DFT results

Compound  Symmetry  Functional  Result
crawfordite (Na3SrCO7P)  -  r²SCAN shifted to the HSE06 gap  absorption threshold for vertical transitions at α = 1 μm⁻¹ 7.45 eV; computed onset–gap separation (E_onset − E_gap) 1.19 eV; absorption threshold for vertical transitions at α = 10 μm⁻¹ 7.83 eV; α_dir(589 nm) 0.00 per μm; ideal PCE at 0.5 μm absorber thickness (direct transitions only) 0.0 %
SnAg4Mg5  P4/mmm  r2SCAN  hyperbolic window width 0.00 eV; mean ε2 over 800–2500 nm (interband only, no Drude term) 46
AlTa4B10  P6/mmm  r2SCAN  bulk modulus K 275 GPa
Pt8CaBaB2  P6/mmm  r2SCAN  plasma energy ħω_p 3.79 eV; v_F,rms 4.64 ×10⁵ m/s; electrical resistivity times electron MFP 16.9 ×10⁻¹⁶ Ω m²; min. plasma freq. 2.96 eV; largest principal plasma frequency 5.06 eV; resistivity–mean free path product along the best axis 10.3 ×10⁻¹⁶ Ω m²